Simulation summary

Compound, Case, Method, Remark, Activation energy from the adsorbed state [eV], Energy of the activated complex with the isolated reactants taken as zero [eV], Reverse energy barrier starting from an intermediate [eV], Overall energy barrier including desorption (largest rise from any state to a subsequent one) [eV]
α-cristobalite SiO₂(101) surface with 4.9 single silanol groups/nm², "reaction La-O-H* + ZrCl4 → La-O-ZrCl3* + HCl (next cycle's ligand exchange; following O-H* + LaCp3 → O-La(C5H5)2* + CpH and then O-La(C5H5)2* + H2O → O-La(C5H5)(OH)* + CpH and then O-La(C5H5)(OH)* + H2O → O-La(OH)2* + CpH; the grafted La is bonded to two O and two OH of the surface), 1.63 nm² cell", r²SCAN+rVV10, this method missed its lab check on barriers; a lower path may exist; the starting surface has a lower form, 1.19, -1.07, 0.33, 1.48